Simulation summary

1. 4H-SiC (No. 186), Mo-for-Si substitution, 4H polytype, charge -1, spin 3/2, on the quasi-cubic site of Si, about Cs symmetry, nucleus: Si with 4 C at 1.85 to 1.92 Å, 3.12 Å from the atom with the most spin: r2SCAN on HSE06 geometries net spin on the atom (in its Voronoi cell) 0.057 electrons
2. orthorhombic HfO₂ (No. 29), O vacancy paired with a Sr-for-Hf substitution, charge +1, spin 1/2, on the O site with 3 Hf at a mean 2.10 Å, about C1 symmetry, nucleus: Hf with 8 O at 2.05 to 2.81 Å, 2.81 Å from the atom with the most spin: PBEsol on HSE06 geometries (remark: this charge is never the stable one; the electron may be partly the host's own) net spin on the atom (in its Voronoi cell) -0.006 electrons